Q: What does GGA-PBEsol give for ZrCo₂Si₂ (I4/mmm, #139)?
A: The density of states within about 0.2 eV of the Fermi level is 0.519 states/eV per atom.

Q: What does r2SCAN meta-GGA give for CdMnSc₂C (P4/mmm, #123) (remark: not the ground state; doubtful)?
A: The density of states within about 0.2 eV of the Fermi level is 0.501 states/eV per atom, the shear modulus (Hill average) is 82.91 GPa, the Young's modulus (Hill average) is 204.8 GPa, the elastic constant C11 is 257.4 GPa, the elastic constant C12 is 20.98 GPa and the elastic constant C13 is 68.30 GPa.

Task: estimate the TM result for NbZr₅C₂As₂ (Amm2, #38) (in the unit cell of Ti₅NbC₂As₂) (remark: doubtful).
Answer: density of states within about 0.2 eV of the Fermi level 0.314 states/eV per atom

Task: estimate the HSE06 hybrid DFT result for ordered Ge₀.₁₂₅Si₀.₈₇₅ (R3̄m, #166).
Answer: density of states within about 0.2 eV of the Fermi level 0.364 states/eV per atom

Task: estimate the HISS result for Al₃MgEu (I4̄m2, #119).
Answer: density of states within about 0.2 eV of the Fermi level 0.207 states/eV per atom, spin polarisation near the Fermi level -7.20 %, shear modulus (Hill average) 43.22 GPa, Young's modulus (Hill average) 101.7 GPa, elastic constant C11 90.99 GPa and elastic constant C12 30.90 GPa

Q: What does r2SCAN meta-GGA give for PtNiPd₂Ge₂ (P4̄m2, #115)?
A: The density of states within about 0.2 eV of the Fermi level is 0.183 states/eV per atom.

Task: estimate the GGA-PBEsol result for Au5Li4 (I4/mmm).
Answer: density of states within about 0.2 eV of the Fermi level 0.334 states/eV per atom

Task: estimate the r2SCAN meta-GGA result for Sn₂Ag₅Cu (Pm, #6) (uniaxial ε_[001] = -1.5%, ε_⊥ = 0).
Answer: density of states within about 0.2 eV of the Fermi level 0.252 states/eV per atom

Task: estimate the DFT-LDA result for Hf₄C₂AsS (P6̄m2, #187) (+1% strain applied along the [0001] axis).
Answer: density of states within about 0.2 eV of the Fermi level 0.338 states/eV per atom

Task: estimate the r2SCAN meta-GGA result for ordered Sn₀.₅Si₀.₁₂₅Ge₀.₃₇₅ (R3m, #160).
Answer: density of states within about 0.2 eV of the Fermi level 0.096 states/eV per atom

Task: estimate the DFT-LDA result for Pb₂Mg₂CsAs₃ (Pmmm, #47) (in the unit cell of CsMg₂Cd₂As₃).
Answer: density of states within about 0.2 eV of the Fermi level 0.156 states/eV per atom

Q: What does BEEF-vdW give for Au₂LaSi₂ (P4/nmm, #129)?
A: The density of states within about 0.2 eV of the Fermi level is 0.329 states/eV per atom.

Q: What does LDA (VWN) give for Fe4Pd3Ni (I4/mmm) (+1.6% biaxial strain in the (001) plane)?
A: The density of states within about 0.2 eV of the Fermi level is 0.719 states/eV per atom, the spin polarisation near the Fermi level is -58.18 % and the largest spin moment on one atom is 2.815 μB.

Task: estimate the HSE06 hybrid DFT result for RuCo4Cu4 (I4/mmm).
Answer: density of states within about 0.2 eV of the Fermi level 0.295 states/eV per atom, spin polarisation near the Fermi level -38.62 % and largest spin moment on one atom 2.290 μB

Task: estimate the HSE06 hybrid DFT result for In₃Ni₅ (Cmmm, #65) (biaxial ε_∥ = -1.6%, (010) plane) (remark: doubtful: the k-mesh, or the interpolation on it, may be too coarse).
Answer: density of states within about 0.2 eV of the Fermi level 0.409 states/eV per atom

Task: estimate the GGA-PBEsol result for TaTiMoPd (P4mm) (+4.5% shear strain between [100] and [001]).
Answer: density of states within about 0.2 eV of the Fermi level 0.780 states/eV per atom, mean Fermi velocity 3.435 10⁵ m/s, energy relative to the unstrained cell 6.131 meV/atom and shear stress 2.792 GPa

Task: estimate the GGA-PBEsol result for Au₂Ca₂AsSb (P3m1, #156) (+3% biaxial (0001) strain at constant perpendicular cell length).
Answer: density of states within about 0.2 eV of the Fermi level 0.076 states/eV per atom, energy relative to the unstrained cell 25.91 meV/atom and mean in-plane stress, positive in tension 5.632 GPa

Q: What does GGA-PBEsol give for SnTa2Se4 (C2/m)?
A: The density of states within about 0.2 eV of the Fermi level is 0.424 states/eV per atom.

Q: What does GGA-PBEsol give for RhTl₂F₆ (Fm3̄m, #225) (-3% strain applied along the [110] axis)?
A: The density of states within about 0.2 eV of the Fermi level is 0.762 states/eV per atom, the spin polarisation near the Fermi level is -88.26 %, the largest spin moment on one atom is 0.521 μB, the energy relative to the unstrained cell is 0.848 meV/atom and the uniaxial stress, positive in tension is -0.599 GPa.

Q: What does r2SCAN meta-GGA give for AlRuMg₂ (P6₃/mmc, #194)?
A: The density of states within about 0.2 eV of the Fermi level is 0.476 states/eV per atom.

Task: estimate the r2SCAN meta-GGA result for Cu₃NS₄ (I4̄2m, #121).
Answer: density of states within about 0.2 eV of the Fermi level 0.295 states/eV per atom

Q: What does MGGAC give for MoZrPtSe₆ (P3m1, #156)?
A: The density of states within about 0.2 eV of the Fermi level is 0.213 states/eV per atom.

Task: estimate the GGA-PBEsol result for Ni₃Pd₂Mn₂ (C2/m, #12).
Answer: density of states within about 0.2 eV of the Fermi level 0.956 states/eV per atom, spin polarisation near the Fermi level -27.80 % and largest spin moment on one atom 3.489 μB

Q: What does r2SCAN+rVV10 give for VSnS₂Se₂ (P6̄m2, #187)?
A: The density of states within about 0.2 eV of the Fermi level is 0.437 states/eV per atom, the spin polarisation near the Fermi level is 28.03 % and the largest spin moment on one atom is 1.550 μB.

Task: estimate the r2SCAN meta-GGA result for Ni₃Fe₇ (C2/m, #12) (-1% strain applied along the [001] axis).
Answer: density of states within about 0.2 eV of the Fermi level 0.752 states/eV per atom, spin polarisation near the Fermi level -67.59 % and largest spin moment on one atom 2.777 μB

Task: estimate the r2SCAN meta-GGA result for La₂Mg (I4/mmm, #139) (under an applied pressure of 1.5 GPa).
Answer: density of states within about 0.2 eV of the Fermi level 1.073 states/eV per atom and mean Fermi velocity 3.730 10⁵ m/s

Task: estimate the GGA-PBEsol result for B2 TiRu (Pm-3m) (+0.75% uniaxial strain along [111]).
Answer: density of states within about 0.2 eV of the Fermi level 0.253 states/eV per atom, mean Fermi velocity 7.329 10⁵ m/s, energy relative to the unstrained cell 0.502 meV/atom and uniaxial stress, positive in tension 1.773 GPa

Q: What does DFT-LDA give for GeSiC (I4̄m2, #119) (biaxial ε_∥ = +3%, (001) plane)?
A: The density of states within about 0.2 eV of the Fermi level is 0.077 states/eV per atom.

Q: What does MS1 give for InCu₂AgPd₂ (P6̄m2, #187) (under an applied pressure of 16 GPa)?
A: The density of states within about 0.2 eV of the Fermi level is 0.344 states/eV per atom.

Q: What does r2SCAN meta-GGA give for GaB₄P₅ (R3m, #160) (biaxial ε_∥ = -1%, (0001) plane)?
A: The density of states within about 0.2 eV of the Fermi level is 0.085 states/eV per atom, the energy relative to the unstrained cell is 2.932 meV/atom and the mean in-plane stress, positive in tension is -3.258 GPa.

Q: What does r2SCAN meta-GGA give for CoW₂B₂ (P4/mbm, #127)?
A: The density of states within about 0.2 eV of the Fermi level is 0.625 states/eV per atom.

Q: What does GGA-PBEsol give for MoTi₃C₃N (R3m, #160) (biaxial ε_∥ = -1.5%, (101̄0) plane)?
A: The density of states within about 0.2 eV of the Fermi level is 0.364 states/eV per atom, the energy relative to the unstrained cell is 9.015 meV/atom and the mean in-plane stress, positive in tension is -10.03 GPa.